Computed values

Q: What does MACE-MPA-0 (machine-learned potential) give for Se substituting for P in GaAlNP (Pmm2) (1 in 8)?
A: The energy of substitution is -0.21 eV.

Task: estimate the optB88-vdW result for an antimony substitutional on molybdenum (Sb_Mo) in NbMoS4 (P-6m2) (1 out of 4) (remark: doubtful: it includes the strain energy of another functional's geometry).
Answer: energy of substitution 4.93 eV

Task: estimate the PBE result for a chlorine substitutional on nitrogen (Cl_N) in MoW2N3 (R32) (1 out of 12).
Answer: energy of substitution 4.41 eV

Q: What does PBE+D3(BJ) give for a boron substitutional on silicon (B_Si) in zinc-blende SiC (1 out of 16) (remark: doubtful: it includes the strain energy of another functional's geometry)?
A: The energy of substitution is 2.41 eV.